Computed values

According to DFT (PBE), the (11-20) surface of Au2CdHfSn2 [R3m] (4.6 Å film) has a WF of 4.2 eV.
At the DFT (r2SCAN) level, the (112̄0) facet of trigonal C₂Si [P3m1, No. 156] (7.3 Å film) shows a WF of 4.9 eV.